FeRhNi6 (space group #69) by MACE-MPA-0 (machine-learned potential) => E_form -0.02 eV per atom
HfVO4 (space group C2/m) by MS2 (remark: doubtful: it includes the strain energy of another functional's geometry) => E_form -3.10 eV per atom
AuFeIBr3 (space group #1) by r2SCAN+D3(BJ) => E_form -0.59 eV per atom
SrMg6Al2 (space group #123) by DFT (LDA) (remark: doubtful: it includes the strain energy of another functional's geometry) => E_form -0.07 eV per atom